PBEsol ΔSCF on r2SCAN+rVV10 geometries predicts that a C atom (in C4H11NSi; bonded to 3 H and N; C-N 1.50 Å) of reacted SiMe3(NMe2) (split into C4H11NSi (on N and Si), H (on N) and CH3 (on Si)) on bare β-Si$_3$N$_4$ (0001) surface (coverage 0.67 per nm²) (remark: not checked against measurements; the surface is metastable, as it has a lower form; other products may be lower) has a ΔBE(C 1s) vs. C bonded to 3 H and 1 N in Me3SiNMe2(g) of 1.36 eV. HSE06 on r2SCAN geometries predicts that a Ga atom (bonded to 4 O at 1.83 to 1.88 Å) in a-InGaZnO$_4$ cooled at a rate of 3 × 10¹² K/s (defect-free, quenched sample 3) (remark: such values missed their lab check; a learned potential made the glass) has a ⁷¹Ga quadrupole coupling C_Q (eQV_zz/h) of 16.6 MHz. HISS gives N_O in amorphous In-Ga-Zn-O (In:Ga:Zn = 2:1:1) (at an O site originally bonded to Zn at 1.91 Å, Zn at 1.95 Å, In at 2.18 Å, In at 2.28 Å) (remark: a learned potential made the glass; not checked against measurements, and a related check on crystals missed; one site in one model) an energy of the oxygen vacancy filling reaction with half a molecule of N$_2$ (defect charge 0 unfilled and -1 filled, Fermi level at the conduction band minimum, negative if favoured) of -0.51 eV and an energy of the oxygen vacancy filling reaction with half a molecule of N$_2$ (defect charge +2 unfilled and -1 filled, Fermi level at the conduction band minimum, negative if favoured) of -0.63 eV. r2SCAN on r2SCAN+rVV10 geometries predicts that a surface Cl atom (bonded to Si of the adsorbate; 2.8 Å above the adsorbate-free surface's top heavy atom) beside reacted SiH2I2 (split into ClH2ISi (with Cl from the slab, with no bond to the surface) and I (on Si)) on Si(100)-(2×1) with the dangling bond of every dimer atom saturated by one Cl (coverage 0.85 per nm²) (remark: other products may be lower) has a Bader charge on Cl in the ground state of -0.75 e and an atoms-in-molecules (AIM) charge on Cl with the core vacancy present and its charge counted of 0.02 e.